Computed values

Q: What does LAK on r²SCAN geometries give for an O atom (bonded to 1 In and 3 Zn; 3.75 Å from the defect) at interstitial H (charge -1; as a hydroxyl; nearest metals Zn at 2.3 Å, Zn at 2.3 Å, Zn at 2.6 Å, In at 2.6 Å and In at 2.6 Å) in a-In-Zn-O (cation ratio In:Zn = 1:5) (remark: such values missed their lab check; a learned potential made the glass; metals trap two of the electrons, and in HSE06 such forms are almost never as stable as charge +1)?
A: The quadrupole coupling C_Q of ¹⁷O is 1.71 MHz.

Task: estimate the r²SCAN result for an O atom (neighbours Ga at 1.77 Å (which has 4 O), Zn at 1.97 Å (3 O), Zn at 2.01 Å (5 O); 2.84 Å from the defect) at interstitial H (charge -1; as H on metal; nearest metals Zn at 1.7 Å, Zn at 1.7 Å, Zn at 3.2 Å, Ga at 3.3 Å and Ga at 3.3 Å) in a-Ga-Zn-O (cation ratio Ga:Zn = 1:1) (remark: such values missed their lab check; a learned potential made the glass; usually not the lowest form at this charge; the sign means little, as η is near 1).
Answer: quadrupole coupling C_Q of ¹⁷O -3.33 MHz and field-gradient asymmetry η 0.96

Q: What does LAK on r²SCAN geometries give for an O atom (bonded to 2 Ga and 1 Zn; 2.93 Å from the defect) (the lower in coupling of 2 such) at an O vacancy with one H 2.4 Å away (charge -1; as H on metal; the missing O was bonded to 3 Ga; the metals nearest to the vacant site are Ga at 1.5 Å, Ga at 1.7 Å, Ga at 2.1 Å, Ga at 3.1 Å and Zn at 3.4 Å) in amorphous Ga-Zn oxide (Ga:Zn = 5:1) (remark: such values missed their lab check; a learned potential made the glass; metals trap two of the electrons)?
A: The quadrupole coupling C_Q of ¹⁷O is 4.28 MHz.

Q: What does HSE06 on r²SCAN geometries give for an O atom (bonded to 3 In; 3.31 Å from the defect) (the lower in coupling of 2 such) at interstitial H (charge +1; as a hydroxyl; nearest metals In at 2.7 Å, In at 2.7 Å, In at 2.7 Å, In at 3.2 Å and In at 3.8 Å) in In2O3 in the amorphous state (remark: such values missed their lab check; a learned potential made the glass; the structure isn't a minimum in HSE06; the sign means little, as η is near 1)?
A: The quadrupole coupling C_Q of ¹⁷O is 4.06 MHz.

Task: estimate the r²SCAN result for an O atom (bonded to 1 Ga and 3 Zn at 1.85 to 2.10 Å) (the highest in coupling of 3 such) in a-Ga-Zn-O (cation ratio Ga:Zn = 1:2) (defect-free quenched configuration #7) (remark: such values missed their lab check; a learned potential made the glass).
Answer: quadrupole coupling C_Q of ¹⁷O 2.86 MHz and field-gradient asymmetry η 0.86

Q: What does LAK on r²SCAN geometries give for an O atom (bonded to 3 In and 1 Zn; 3.77 Å from the defect) at an O vacancy holding one H (charge -1; as H on metal; the missing O was bonded to 2 In and 1 Zn; nearest metals In at 1.4 Å, In at 2.0 Å, Zn at 3.1 Å, Zn at 3.2 Å and In at 3.7 Å) in a-In-Zn-O (cation ratio In:Zn = 2:1) (remark: such values missed their lab check; a learned potential made the glass; metals trap two of the electrons, and in HSE06 such forms are almost never as stable as charge +1; includes a lasting rearrangement of the glass; the sign means little, as η is near 1)?
A: The quadrupole coupling C_Q of ¹⁷O is 3.17 MHz.

Task: estimate the r²SCAN result for an O atom (bonded to 1 In, 1 Ga and 2 Zn; to 1 In, 1 Ga and 1 Zn without the defect; 3.97 Å from the defect) at an O vacancy holding two H (charge 0; as one H on metal and a hydroxyl; the missing O was bonded to 3 In; nearest metals In at 2.0 Å, In at 2.2 Å, In at 2.3 Å, Zn at 3.0 Å and In at 3.2 Å) in InGaZnO4 in the amorphous state (remark: such values missed their lab check; a learned potential made the glass; includes a lasting rearrangement of the glass).
Answer: quadrupole coupling C_Q of ¹⁷O 3.95 MHz and field-gradient asymmetry η 0.69

Task: estimate the r²SCAN result for an O atom (bonded to 3 In and 1 Zn at 1.96 to 2.37 Å) in amorphous In-Ga-Zn oxide (In:Ga:Zn = 2:1:3) (defect-free, quenched sample 6) (remark: such values missed their lab check; a learned potential made the glass).
Answer: quadrupole coupling C_Q of ¹⁷O 2.70 MHz and field-gradient asymmetry η 0.77

Q: What does HSE06 on r²SCAN geometries give for an O atom (bonded to 4 Zn; 2.82 Å from the defect) at interstitial H (charge -1; as a hydroxyl; nearest metals Zn at 2.3 Å, Zn at 2.4 Å, Zn at 2.4 Å, In at 2.7 Å and Zn at 2.8 Å) in amorphous In-Zn oxide (In:Zn = 1:3) (remark: such values missed their lab check; a learned potential made the glass; it may ionize in a larger cell; metals trap two of the electrons, and in HSE06 such forms are almost never as stable as charge +1; includes a lasting rearrangement of the glass)?
A: The quadrupole coupling C_Q of ¹⁷O is 1.19 MHz.

Task: estimate the LAK on r²SCAN geometries result for an O atom (bonded to 3 In and 1 Ga; 3.48 Å from the defect) at an O vacancy (charge 0; the missing O was bonded to 4 In; nearest metals In at 1.8 Å, In at 2.1 Å, In at 2.4 Å, In at 2.6 Å and In at 3.8 Å) in amorphous indium gallium zinc oxide with an atomic ratio of In:Ga:Zn = 3:1:1 (remark: such values missed their lab check; a learned potential made the glass; the sign means little, as η is near 1).
Answer: quadrupole coupling C_Q of ¹⁷O 1.80 MHz

Q: What does HSE06 on r²SCAN geometries give for an O atom (of a hydroxyl; neighbours Zn at 2.01 Å (which has 4 O), In at 2.24 Å (4 O); H at 0.980 Å; 0.98 Å from the defect) at interstitial H (charge -1; as a hydroxyl; nearest metals Zn at 2.5 Å, Zn at 2.6 Å, In at 2.7 Å, In at 2.8 Å and In at 3.1 Å) in amorphous indium gallium zinc oxide with an atomic ratio of In:Ga:Zn = 1:3:6 (remark: such values missed their lab check; a learned potential made the glass; metals trap two of the electrons, and in HSE06 such forms are almost never as stable as charge +1)?
A: The quadrupole coupling C_Q of ¹⁷O is -5.02 MHz and the field-gradient asymmetry η is 0.83.

Task: estimate the r²SCAN result for an O atom (bonded to 4 Zn; 3.66 Å from the defect) at an O vacancy (charge 0; the missing O was bonded to 4 Zn; nearest metals Zn at 1.4 Å, Zn at 1.6 Å, Zn at 1.7 Å, Zn at 2.3 Å and Zn at 3.1 Å) in amorphous In-Zn oxide (In:Zn = 1:2) (remark: such values missed their lab check; a learned potential made the glass).
Answer: quadrupole coupling C_Q of ¹⁷O 2.85 MHz and field-gradient asymmetry η 0.62

Task: estimate the HSE06 on r²SCAN geometries result for an O atom (bonded to 4 In at 2.07 to 2.37 Å) in amorphous indium gallium zinc oxide with an atomic ratio of In:Ga:Zn = 10:1:1 (defect-free quenched configuration #5) (remark: such values missed their lab check; a learned potential made the glass).
Answer: quadrupole coupling C_Q of ¹⁷O 2.10 MHz

Task: estimate the LAK on r²SCAN geometries result for an O atom (bonded to 3 Ga; 3.02 Å from the defect) at interstitial H (charge -1; as H on metal; nearest metals Ga at 1.5 Å, In at 2.3 Å, Ga at 2.3 Å, Ga at 3.5 Å and Ga at 3.5 Å) in a-In-Ga-O (cation ratio In:Ga = 1:5) (remark: such values missed their lab check; a learned potential made the glass; usually not the lowest form at this charge; includes a lasting rearrangement of the glass).
Answer: quadrupole coupling C_Q of ¹⁷O 4.88 MHz

Task: estimate the r²SCAN result for an O atom (bonded to 1 In and 2 Ga at 1.87 to 2.11 Å) in a-In-Ga-O (cation ratio In:Ga = 1:2) (defect-free quenched configuration #7) (remark: such values missed their lab check; a learned potential made the glass).
Answer: quadrupole coupling C_Q of ¹⁷O 5.17 MHz and field-gradient asymmetry η 0.73

Q: What does HSE06 on r²SCAN geometries give for an O atom (bonded to 3 In and 1 Ga; 3.49 Å from the defect) at an O vacancy holding two H (charge +2; as one H on metal and a hydroxyl; the missing O was bonded to 1 In and 2 Ga; nearest metals Ga at 2.0 Å, Ga at 2.1 Å, In at 2.4 Å, In at 3.0 Å and Ga at 3.7 Å) in a-In-Ga-O (cation ratio In:Ga = 2:1) (remark: such values missed their lab check; a learned potential made the glass)?
A: The quadrupole coupling C_Q of ¹⁷O is 2.47 MHz.

Task: estimate the HSE06 on r²SCAN geometries result for an O atom (bonded to 2 In and 2 Ga; 2.54 Å from the defect) at an O vacancy holding one H (charge +1; as H on metal; the missing O was bonded to 1 In and 2 Ga; nearest metals Ga at 1.9 Å, In at 2.2 Å, Ga at 2.4 Å, Ga at 2.9 Å and Ga at 3.5 Å) in a-In-Ga-O (cation ratio In:Ga = 1:1) (remark: such values missed their lab check; a learned potential made the glass).
Answer: quadrupole coupling C_Q of ¹⁷O 3.02 MHz

Task: estimate the LAK on r²SCAN geometries result for an O atom (bonded to 1 In, 1 Ga and 1 Zn; to 2 In, 1 Ga and 1 Zn without the defect; 3.78 Å from the defect) at an O vacancy (charge 0; the missing O was bonded to 3 In and 1 Zn; nearest metals In at 1.9 Å, Zn at 1.9 Å, In at 2.1 Å, In at 3.2 Å and Zn at 3.5 Å) in amorphous In-Ga-Zn oxide (In:Ga:Zn = 3:2:1) (remark: such values missed their lab check; a learned potential made the glass; it may ionize in a larger cell).
Answer: quadrupole coupling C_Q of ¹⁷O 4.02 MHz

Q: What does HSE06 on r²SCAN geometries give for an O atom (bonded to 1 In and 2 Ga at 1.84 to 2.15 Å) in amorphous indium gallium zinc oxide with an atomic ratio of In:Ga:Zn = 2:3:1 (defect-free quenched configuration #5) (remark: such values missed their lab check; a learned potential made the glass)?
A: The quadrupole coupling C_Q of ¹⁷O is 5.08 MHz.

Task: estimate the r²SCAN result for an O atom (bonded to 1 In, 2 Ga and 1 Zn at 1.84 to 2.27 Å) in amorphous indium gallium zinc oxide with an atomic ratio of In:Ga:Zn = 1:4:1 (defect-free quenched configuration #5) (remark: such values missed their lab check; a learned potential made the glass).
Answer: quadrupole coupling C_Q of ¹⁷O -2.84 MHz and field-gradient asymmetry η 0.56

Q: What does r²SCAN give for an O atom (bonded to 3 In and 1 Zn; 2.72 Å from the defect) at an O vacancy holding one H (charge +1; as H on metal; the missing O was bonded to 3 In and 1 Zn; nearest metals In at 1.8 Å, Zn at 2.0 Å, In at 2.2 Å, Ga at 3.5 Å and Zn at 3.7 Å) in amorphous indium gallium zinc oxide with an atomic ratio of In:Ga:Zn = 2:1:2 (remark: such values missed their lab check; a learned potential made the glass; includes a lasting rearrangement of the glass)?
A: The quadrupole coupling C_Q of ¹⁷O is -2.44 MHz and the field-gradient asymmetry η is 0.29.

Task: estimate the r²SCAN result for an O atom (bonded to 1 In and 3 Zn; to 1 In and 2 Zn without the defect; 3.88 Å from the defect) at an O vacancy (charge +2; the missing O was bonded to 1 In and 2 Zn; nearest metals Zn at 2.0 Å, Zn at 2.4 Å, In at 2.7 Å, Ga at 3.1 Å and Ga at 3.5 Å) in amorphous indium gallium zinc oxide with an atomic ratio of In:Ga:Zn = 1:1:2 (remark: such values missed their lab check; a learned potential made the glass).
Answer: quadrupole coupling C_Q of ¹⁷O -3.83 MHz and field-gradient asymmetry η 0.88

Task: estimate the r²SCAN result for an O atom (bonded to 1 In, 1 Ga and 2 Zn; 3.42 Å from the defect) at an O vacancy holding one H (charge +1; as H on metal; the missing O was bonded to 4 Zn; nearest metals Zn at 1.9 Å, Zn at 1.9 Å, Zn at 1.9 Å, Zn at 2.2 Å and Ga at 3.4 Å) in amorphous indium gallium zinc oxide with an atomic ratio of In:Ga:Zn = 5:1:6 (remark: such values missed their lab check; a learned potential made the glass).
Answer: quadrupole coupling C_Q of ¹⁷O -1.38 MHz and field-gradient asymmetry η 0.86

Task: estimate the LAK on r²SCAN geometries result for an O atom (of a hydroxyl; neighbours In at 2.20 Å (which has 5 O), In at 2.20 Å (6 O), Ga at 2.29 Å (5 O); H at 0.994 Å; 0.99 Å from the defect) at interstitial H (charge -1; as a hydroxyl; nearest metals In at 2.6 Å, In at 2.6 Å, Ga at 2.7 Å, Ga at 2.8 Å and Ga at 3.0 Å) in amorphous indium gallium zinc oxide with an atomic ratio of In:Ga:Zn = 1:2:1 (remark: such values missed their lab check; a learned potential made the glass; metals trap two of the electrons, and in HSE06 such forms are almost never as stable as charge +1; includes a lasting rearrangement of the glass; the sign means little, as η is near 1).
Answer: quadrupole coupling C_Q of ¹⁷O -4.65 MHz and field-gradient asymmetry η 0.73

Q: What does r²SCAN give for an O atom (bonded to 2 Ga and 1 Zn; 3.58 Å from the defect) at an O vacancy (charge 0; the missing O was bonded to 2 In and 1 Ga; nearest metals In at 1.3 Å, In at 1.8 Å, Ga at 2.9 Å, Zn at 3.3 Å and Zn at 3.5 Å) in amorphous In-Ga-Zn oxide (In:Ga:Zn = 1:3:2) (remark: such values missed their lab check; a learned potential made the glass)?
A: The quadrupole coupling C_Q of ¹⁷O is 5.33 MHz and the field-gradient asymmetry η is 0.72.

Task: estimate the HSE06 on r²SCAN geometries result for an O atom (bonded to 1 In, 1 Ga and 1 Zn; 2.70 Å from the defect) at an O vacancy holding one H (charge -1; as H on metal; the missing O was bonded to 4 In; nearest metals In at 1.7 Å, In at 1.8 Å, In at 2.2 Å, In at 2.4 Å and Zn at 3.2 Å) in amorphous indium gallium zinc oxide with an atomic ratio of In:Ga:Zn = 5:1:3 (remark: such values missed their lab check; a learned potential made the glass; it may ionize in a larger cell; metals trap two of the electrons, and in HSE06 such forms are almost never as stable as charge +1).
Answer: quadrupole coupling C_Q of ¹⁷O 4.83 MHz

Task: estimate the LAK on r²SCAN geometries result for an O atom (bonded to 3 In and 1 Ga; 2.94 Å from the defect) at an O vacancy holding one H (charge -1; as H on metal; the missing O was bonded to 3 In and 1 Ga; nearest metals In at 2.1 Å, In at 2.2 Å, Ga at 2.5 Å, In at 2.7 Å and In at 3.6 Å) in a-In-Ga-O (cation ratio In:Ga = 3:1) (remark: such values missed their lab check; a learned potential made the glass; it may ionize in a larger cell; metals trap two of the electrons, and in HSE06 such forms are almost never as stable as charge +1).
Answer: quadrupole coupling C_Q of ¹⁷O 1.97 MHz